r2SCAN with semicore states predicts that an O atom (bonded to 3 Ga at 1.82 to 1.92 Å) in amorphous oxide of In and Ga in the atomic ratio 1:5 (sample 1, generated by quenching, no defect introduced) (remark: such values missed their lab check; a learned potential made the glass) has a quadrupole coupling C_Q of ¹⁷O of 5.58 MHz. r2SCAN on r2SCAN+rVV10 geometries gives a surface Ti atom (bonded to 10 Si, and to Ru of the adsorbate; 2.1 Å below the adsorbate-free surface's top heavy atom) beside reacted RuO4 (split into O3Ru (on Si and Ti) and O (on Si and Ti)) on clean (001) face of TiSi2 in the C54 structure (θ = 0.64 nm⁻²) (remark: the thin slab distorts; the surface is metastable, as it has a lower form; other products may be lower) a Bader charge of Ti (ground state) of 1.25 e and a Bader charge of Ti (with the core hole, counting its charge) of 0.84 e. r2SCAN+rVV10 predicts that t-phase Hf0.75Zr0.25O2 (P42/nmc) with 6.25% Sc (cation-site basis) and 1.56% compensating O vacancies (O-site basis) (zero external stress, random alloy modelled by one Hf23Zr7Sc2O63 SQS) has an effective coordination number of O of 3.4 and a mean bond length of O of 2.145 Å. RPBE ΔSCF on r2SCAN+rVV10 geometries gives a C atom (in C8H25N4Ti, which has no bond to the surface; bonded to 3 H and N; one of 8 alike) of reacted Ti(NMe2)4 (turned into C8H25N4Ti (with H from the slab, with no bond to the surface)) on 1 ML H(fcc)/Ru(0001) (θ = 0.99 nm⁻²) (remark: not checked against measurements; other products may be lower; the hole is probably overscreened in this small cell; a charge-transfer final state, so the main line may lie higher) a core-level C 1s binding-energy shift (relative to C bonded to 3 H and N in gaseous Ti(NMe2)4, after adding the adsorbate-free surface's work function) of 0.92 eV.